Calculations on substitutional palladium on an niobium site in a-NbN (average over sites) with RPBE on r2SCAN geometries (remark: not checked against measurements; a learned potential made the glass; sites were chosen for an easy hop of the host's atom) yield a solute–vacancy binding energy for an adjacent Nb vacancy (positive = attraction) of -0.27 eV.
With r2SCAN meta-GGA, we obtain for Sc at the coincidence interface of Mo(110) with Ru(0001) (one solute atom per 1.05 nm², matched at 15:16 surface cells, rotated by 24.7°, Ru strained by 3% and 0.9%) (remark: not checked against measurements; an idealized interface, with no sites tried inside the Ru) a min E_seg vs. substitutional solute in bulk Mo (E_seg < 0: segregation favored) of -0.44 eV.
Calculations on heavily doped AlAs (F-43m) with 1.56% substitution of As by S ([S] = 3.4×10²⁰ cm⁻³) (periodic neutral impurities, r2SCAN lattice of the undoped host, spin-orbit coupling neglected) with HSE06 on r2SCAN geometries (remark: not checked against measurements) yield a Fermi energy measured from the bottom of the conduction band of 0.224 eV.
With LC-ωPBE-D3(BJ)/SMD//B3LYP-D4 with no outer waters, we obtain for the aqueous conversion of [Pb(H3SiO4)2(H2O)2] (distorted seesaw, singlet, ligand bound by 2 O, protonated at O ×6) to [Pb(H3SiO4)(H4SiO4)(OH)(H2O)] (seesaw, singlet, ligand bound by 1 O and 1 OH, protonated at O ×6 and coordinated O) (balanced by liquid water; ligand, in any protonation state: silicate) (remark: not checked against measurements) a standard Gibbs energy change at 25 °C of 7.5 kJ/mol.
Calculations on S at the O position in monoclinic ZrO₂ [P2₁/c] (charge -1, spin 1/2, on the O site with 3 Zr at a mean 2.09 Å, about C1 symmetry, nucleus: Zr with 7 O at 2.03 to 2.32 Å, 4.0 Å from the atom with the most spin) with DD-PBE0 on HSE06 geometries (remark: not checked against measurements; the sign means little, as η is near 1) yield a ⁹¹Zr quadrupole coupling constant CQ of -27.6 MHz.
Calculations on F at the O position in ordered Hf₀.₅Zr₀.₅O₂ [Pc] (at an O site coordinated by 1 Hf and 2 Zr (mean distance 2.11 Å), magnetic moment 0 μB in charge state +1 and 1 μB in charge state 0, metastable configuration in charge state +1) with r2SCAN meta-GGA (remark: the host also self-traps holes; such values missed their lab check) yield a photoluminescence linewidth at 0 K for recombination of a valence-band hole with the defect in charge state 0 of 0.54 eV.
With PBEsol on rescaled r2SCAN geometries, we obtain for cleavage on the (10-11) plane of MoSi₂ [P6₂22] (C40 structure, split-layer cut (one plane's atoms distributed over both sides), symmetric Si termination) (remark: not checked against measurements; may be of another magnetic state; treated as a metal, though r2SCAN gives it a small gap) a relaxed cleavage energy (sum over both faces, 1×1 cell) of 4.69 J/m².
With r2SCAN meta-GGA, we obtain for Ba on Al's site in CuAu-ordered GaAlAs2 [P-4m2] (an ordered alloy) (remark: this charge state isn't settled) a nearest-neighbour Ba–As distance, charge state +1 of 2.87 Å and a magnitude of the Ba displacement from its lattice site for defect charge +1 of 1.07 Å.
Calculations on an extra Co atom in amorphous La2Hf2O7 (mean over cells' lowest sites) with HSE06 on r2SCAN geometries (remark: not checked against measurements; a learned potential made the glass; an electronic state is unsure) yield a trap level Et − Ev (0/-) of 4.54 eV.
Calculations on interstitial O in zinc-blende InP (charge 0, C1 but nearly Cs symmetry, local vibrational mode: the highest of 5 found about its light atoms, mainly a stretch of P-O) with PBEsol at r2SCAN's lattice (remark: the defect has a further local mode, which wasn't calculated) yield a harmonic mode frequency ω (64-site supercell, Brillouin zone sampled at one point) of 935 1/cm.
Calculations on OH(ads) on F-precovered Rh(111) with an F areal density of 11.9 × 10^14 cm⁻² (supercell area of 1.01 nm²) with rev-vdW-DF2 yield a total net Bader charge summed over the adsorbate atoms of -0.22 e, a ΔΦ (after minus before adsorption) of -0.05 eV and a wavenumber of the stiffest harmonic adsorbate mode of 2733 1/cm.
With ωB97X-D3(BJ), we obtain for the transition state of the gas-phase ligand exchange Ti(N(CH3)2)4 + SiH2I2 → Ti(N(CH3)2)3I + SiH2IN(CH3)2 (singlet PES) a length of the Ti-N bond being cleaved of 2.20 Å, a Mayer bond index of the breaking Ti···N bond of 0.43, a length of the Si-I bond being cleaved of 2.67 Å, a Mayer bond index of the breaking Si···I bond of 0.68, a forming Ti–I bond length of 2.86 Å and a Mayer's bond order for the nascent titanium-iodine bond of 0.56.
With r2SCAN+rVV10, we obtain for SiH₃/m-HfO₂(1̄11) (clean surface) (adsorbed without dissociation, 0.76/nm²) a q_ads (Bader, net) of 0.79 e, a vacuum energy level shift on adsorption of 0.13 eV and an absolute net spin population of the adsorbate from Hirshfeld analysis of 0.09 μ_B.
Calculations on the gas-phase ion-pair formation e⁻ + GaH(NMe2) → GaH⁻ + NMe2⁺ (rearranged) + e⁻ with CCSD(T)//ωB97X-D3(BJ) (remark: not checked against measurements) yield a thermochemical threshold Eth(0 K) of 7.31 eV.
Calculations on an O atom (bonded to 3 In; to 4 In without the defect; 2.95 Å from the defect) at interstitial H (charge -1; as a hydroxyl; nearest metals In at 2.6 Å, In at 2.7 Å, In at 2.7 Å, In at 2.8 Å and In at 2.9 Å) in amorphous In₂O₃ (a-In₂O₃) with HSE06 on r2SCAN geometries (remark: such values missed their lab check; a learned potential made the glass; it may ionize in a larger cell; metals trap two of the electrons, and in HSE06 such forms are almost never as stable as charge +1; includes a lasting rearrangement of the glass) yield a ¹⁷O quadrupole coupling constant (C_Q) of 5.33 MHz.
Calculations on Ti at the Ga position in zinc-blende GaP (charge 0, spin 1/2, about D2 symmetry, nucleus: P with 4 Ga at 2.36 Å, 5.95 Å from the atom with the most spin, mean of 4 alike) with PBEsol on HSE06 geometries (remark: another electronic state than HSE06's) yield a spin-up minus spin-down electron count in the atom's Voronoi cell of -0.002 electrons.